First-principles data

At the r2SCAN on r2SCAN+rVV10 geometries level, a surface Ir atom (bonded to 9 Ir, and to P of the adsorbate; 1.0 Å below the adsorbate-free surface's top heavy atom) beside intact adsorbed PCl3 on Ir(111)-(2×2)-O (θ = 1/4, fcc sites) (adsorbate coverage of 0.98 per nm²) (remark: at best metastable, as a reacted form is lower) shows a Bader charge of Ir (ground state) of -0.15 e and a Bader charge of Ir (with the core hole, counting its charge) of -0.29 e.
According to DFT (r2SCAN), an excess Ir atom in non-crystalline Ga2O3 (q = +2, mean over supercells) (remark: a learned potential made the glass) has a Bader charge of Ir (at the transition state of migration) of 0.91 e, a net spin moment (at the transition state of migration) of 1 μB, a distance from Ir to its nearest atom (at the transition state of migration) of 1.93 Å and a strain energy of the glass (at the transition state of migration) of 4.97 eV.
At the DFT (r2SCAN) level, an excess Ir atom in non-crystalline Nb2O5 (charge -1 e, most stable site in each amorphous cell, cell-averaged) (remark: a learned potential made the glass) shows a Bader charge of Ir of 0.04 e and a net spin moment of 0.0 μB.
At the DFT (r2SCAN) level, an excess Ir atom in non-crystalline La2O3 (charge +2 e, most stable site in each amorphous cell, cell-averaged) (remark: a learned potential made the glass) shows a Bader charge of Ir of 0.79 e and a net spin moment of 1 μB.